Computed values

| Crystal | Space group | Case | Method | Result |
|---|---|---|---|---|
| Al2SSe2 | I41md | at 1 GPa | HSE06 hybrid DFT | theoretical E_gap 3.52 eV |
| Ca3MgAl16 | Pm | - | DFT (PBEsol) | average volume per atom 19.9 Å3/atom |